DFT results

Au3Li (space group Pm-3m, #221) by phonons alone in r2SCAN, at 300 K => r2SCAN electron mean free path at 300 K 18.3 nm
LiHfCoSn (space group F-43m) by r2SCAN+rVV10 => electron DOS mass 6.76 m₀, smallest principal value of the conduction-band effective mass tensor 1.96 m₀, largest principal value of the conduction-band effective mass tensor 1.96 m₀, energy separation to the next conduction band at the CBM 1.18 eV, hole density-of-states effective mass 5.21 m₀, hole effective mass in the lightest direction 1.25 m₀
scheelite-type TcNaO4 (space group I41/a, #88) by rev-vdW-DF2 => mean atomic volume 13.9 Å3/atom
TaSeS (space group R3m) by PBE => calculated bandgap 0.00 eV [expt.: TaSeS (1T, P-3m1): band gap = 0 eV (a metal, no gap)]
PbCdHg3Mg3 (space group R-3m, #166) by PBEsol => calculated bandgap 0.00 eV
ScNaRb2Cl6 (space group Fm-3m, #225) by r2SCAN+rVV10 => crystallographic density Dx 2.77 g/cm^3, formation energy ΔEcp relative to the most competing phases -11 meV/atom, cohesive energy 3.91 eV atom⁻¹
ScAu4 (space group P21/m) by r2SCAN => magnetization M 0.00 μB/atom
PbI2 (space group Fd-3m, #227) by DD-r2SCANH with spin-orbit coupling => energy by which the lowest direct gap exceeds the band gap with the DD-r2SCANH functional 0.21 eV